Calculated properties

crystal	case	theory	remark	change in adsorption energy from the clean surface (positive if weaker) [eV]
SiH2Cl2 on Si-terminated NbSi2(10-12) with 3.9 preadsorbed N(CH3)2 per nm²	1.53 nm² cell	r2SCAN+rVV10//rev-vdW-DF2	the same calculation in rev-vdW-DF2 missed its lab check on clean surfaces; an adsorbed state may be short-lived; it may split as it lands; it binds differently on the clean surface	0.56
SiH3Cl adsorbed on Co/Si-terminated CoSi(100) precovered with 13.7 Si per nm²	1.17 nm² cell	optB88-vdW//rev-vdW-DF2	the same calculation in rev-vdW-DF2 missed its lab check on clean surfaces; it may split as it lands; it binds differently on the clean surface	1.06
HCl on the Ni-terminated (100) surface of δ-Ni2Si (axes b < a < c) bearing 9.6 SiCl species per nm²	1.05 nm² cell	RPBE//rev-vdW-DF2	the same calculation in rev-vdW-DF2 missed its lab check on clean surfaces; an adsorbed state may be short-lived; it binds differently on the clean surface	0.19
N2H4 adsorbed on Ru(10-15) precovered with 1.8 (EtCp) per nm²	1.69 nm² cell	RPBE//rev-vdW-DF2	the same calculation in rev-vdW-DF2 missed its lab check on clean surfaces; the clean surface's cell may differ in width	0.71
RhCp(CO)2 adsorbed on Rh(211) precovered with 11.2 H per nm²	1.78 nm² cell	r2SCAN+rVV10//rev-vdW-DF2	the same calculation in rev-vdW-DF2 missed its lab check on clean surfaces; an adsorbate's ring lies on the surface, and has nearly left its metal; a bond is so stretched that an adsorbate may be little more than its pieces; it may split as it lands; the slab's lower magnetic state isn't used	1.08
SiH3SiH2 on Si-terminated Mo3Si(110) with 3.7 preadsorbed PF3 per nm²	1.35 nm² cell	rev-vdW-DF2	this method missed its lab check on clean surfaces; the layer rearranges into a higher form than its reference, and a lower one may exist; an adsorbate has partly split	0.73
Si3H8 adsorbed on Ni/Si-terminated NiSi(111) precovered with 1.9 Me-amd per nm²	1.54 nm² cell, Me-amd: N,N'-dimethylacetamidinate	RPBE//rev-vdW-DF2	the same calculation in rev-vdW-DF2 missed its lab check on clean surfaces; the layer rearranges into a higher form than its reference, and a lower one may exist; an adsorbed state may be short-lived; it may split as it lands; the search may have missed a lower arrangement of the layer; the clean surface's cell may differ in width	0.02
Al(CH3)3 adsorbed on Al-terminated Al3Ti(110) precovered with 15.0 F per nm²	1.4 nm² cell	optB88-vdW//rev-vdW-DF2	the same calculation in rev-vdW-DF2 missed its lab check on clean surfaces; the surface itself rearranges; an adsorbed state may be short-lived; the layer has a lower arrangement that the search missed; may include a further rebuilding of the surface; it binds differently on the clean surface	0.02
SiH4 adsorbed on Ru/Si-terminated CsCl-type RuSi(110) precovered with 6.2 CO per nm²	0.97 nm² cell	optB88-vdW//rev-vdW-DF2	the same calculation in rev-vdW-DF2 missed its lab check on clean surfaces; it may split as it lands; an adsorbed state may be short-lived	0.60
SiH2CH3 on Si-terminated tetragonal MoSi2(112) with 1.8 C6H6 nm⁻² preadsorbed	1.65 nm² cell	r2SCAN+rVV10//rev-vdW-DF2	the same calculation in rev-vdW-DF2 missed its lab check on clean surfaces; the clean surface's cell may differ in width	0.22
SiHCl3 adsorbed on Si-terminated MnP-type RhSi(011) (axes b < a < c) precovered with 3.8 PF3 per nm²	1.58 nm² cell	RPBE//rev-vdW-DF2	the same calculation in rev-vdW-DF2 missed its lab check on clean surfaces; it binds differently on the clean surface	0.07
Ir(CH2CHCH2)3 adsorbed on CH2CHCH2-precovered Ir(111) with 1.9 CH2CHCH2 per nm²	1.61 nm² cell	rev-vdW-DF2	this method missed its lab check on clean surfaces; it binds differently on the clean surface	0.30